DFT results

crystal  symmetry  experiment  functional  remark  net magnetization [μB per atom]
NaLi5Cu3Sn3  P3m1  -  r2SCAN meta-GGA  -  0.00
Ca₃Al₂Te₂O₁₂  P1  -  r2SCAN meta-GGA  -  0.00
oP10-FeB₄  -  -  r2SCAN meta-GGA  the magnetic order is undecided  0.04
LiGdMgN₂  P2/m  -  r2SCAN meta-GGA  the magnetic order is undecided  1.40
V5Si14  C2  -  r2SCAN meta-GGA  -  0.00
Co₂ZrGe  Fm3̄m  -  r2SCAN meta-GGA  -  0.50
EuMgIn₁₁Al₃F₂₄  Cmmm  -  HSEsol  the magnetic order is undecided  0.17
RbAg2VSe3S  P1  -  r2SCAN meta-GGA  -  0.00
YInO₃  R3̄  -  HSE06+D3  -  0.00
Tl₂S  P6₃/mmc  -  r2SCAN+rVV10  -  0.00
Na₂Si₂O₅  P2/c  -  r2SCAN+rVV10  -  0.00
InTe  R3m  -  r2SCAN+rVV10  -  0.00
Yb₄Ir₇As₆  Im3̄m  -  r2SCAN meta-GGA  the magnetic order is undecided  0.09
pyrochlore La₂Ce₂O₇  -  -  r2SCAN meta-GGA  -  0.00
AlVO₄  I4̄  -  r2SCAN+U  -  0.00
K₃TaSe₄  Ama2  -  r2SCAN+rVV10  -  0.00
Cr2C  Pnnm  -  r2SCAN meta-GGA  -  0.00
Sr₁₆Hf₇VO₃₂  P2/m  -  PBE0  the magnetic order is undecided  0.02
Ba₂ZrTiS₆  Cm  -  r2SCAN+rVV10  -  0.00
Ba2NiPtO6  R-3m  -  r2SCAN+U  the magnetic order is undecided  0.21
Pr₂Y₃Pt₂Bi  I4̄2m  -  GGA-PBEsol  4f moments left out  0.00
Li₃Au₅  Cmmm  -  r2SCAN meta-GGA  -  0.00
Zr₂GeSi₃  Amm2  -  r2SCAN meta-GGA  -  0.00
γ′-Ni₃Al  Pm3̄m  saturation moment per atom = 0.0575 μB (L12)  r2SCAN meta-GGA  -  0.23